Calculated properties

compound  space group  case  functional  remark  result  experimental value
Sc<sub>6</sub>InN<sub>7</sub>  #139  -  PBEsol  doubtful: the gap is so narrow that the bands may be crossed or inverted  calculated smallest direct gap 0.017 eV  -
Mo<sub>4</sub>ZrN<sub>4</sub>  #87  -  r2SCAN  -  volume 11.1 Å³ per atom  -
RbAgAlF<sub>6</sub>  #5  in the RbAgGaF<sub>6</sub> lattice  PBEsol  without LO-TO splitting  highest zone-center phonon frequency 597 cm⁻¹  -
TiNbMoGa  #99  -  PBEsol+DMFT  -  largest lasting moment of a d shell in the paramagnet 0.103 μB; largest instantaneous moment of a d shell 1.738 μB; mass enhancement of the quasiparticles 1.111  -
In<sub>2</sub>Al<sub>4</sub>P<sub>5</sub>Sb  #156  -  PBEsol+D3(BJ)  -  mean electron effective mass 0.36 electron masses  -
Mg<sub>2</sub>Rh  #15  -  HSE06  -  volume 16.3 Å³ per atom  -
NbV<sub>3</sub>Fe<sub>4</sub>Sb<sub>4</sub>  #215  -  PBEsol  -  mean lattice thermal conductivity at 300 K 17.36 W/(m K); mean lattice thermal conductivity at 300 K with a single isotope of each element 17.47 W/(m K)  -
MgZnO<sub>2</sub>  #8  -  r2SCAN  -  density 4.278 g/cm³; mean distance to the nearest neighbour 1.966 Å; lattice constant a 10.70 Å; lattice constant b 3.234 Å; lattice constant c 5.551 Å; β of the conventional cell 100.4 °  -
Na<sub>2</sub>PbSb<sub>2</sub>  #72  -  r2SCAN  -  volume 34.8 Å³ per atom  -
zinc-blende GaSb  F-43m  -1.5% biaxial strain in the (110) plane  HSE06  -  calculated smallest direct gap 0.891 eV; energy relative to the unstrained cell 5.012 meV/atom; mean in-plane stress, positive in tension -1.880 GPa  unstrained GaSb (sphalerite, F-43m): band gap = 0.7 eV
Ag<sub>2</sub>CO<sub>3</sub>  #11  -  LDA  doubtful: it includes the strain energy of another functional's geometry  formation energy -0.94 eV per atom  formation enthalpy = -505.8 kJ/mol (298 K)
Ti<sub>4</sub>VC<sub>4</sub>  #87  -  r2SCAN  -  formation energy -0.92 eV per atom  -
Ti<sub>3</sub>C<sub>2</sub>N  #139  -  r²SCAN-L  -  formation energy -1.33 eV per atom  -
Y<sub>3</sub>Zr  #221  -  PBEsol  -  density of states within about 0.2 eV of the Fermi level 1.305 states/eV per atom; mean Fermi velocity 3.060 10⁵ m/s; Drude plasma energy (mean over directions) 3.455 eV; resistivity times mean free path, ρλ (mean over directions) 14.39 10⁻¹⁶ Ω m²  -
C40 VSi<sub>2</sub>  #180  -  PBEsol  -  lowest optical phonon at the zone centre (negative if imaginary) 156.4 cm⁻¹  -
Zn₆SeSTe₄  I222  -2.4% biaxial strain parallel to (010), zero out-of-plane strain  r²SCAN+rVV10  -  energy relative to the unstrained cell 13.42 meV/atom; mean in-plane stress, positive in tension -4.075 GPa  -